crystal	functional	remark	adsorption free energy in the harmonic approximation at 200 °C and 10 Pa [eV]	adsorption free energy in the harmonic approximation at 300 °C and 10 Pa [eV]	adsorption free energy in the harmonic approximation at 400 °C and 10 Pa [eV]
CH$_3$OH on the Si-terminated IrSi(011) surface (axes b < a < c)	optB88-vdW//rev-vdW-DF2	the same calculation in rev-vdW-DF2 missed its lab check on binding energies	0.26	0.50	0.74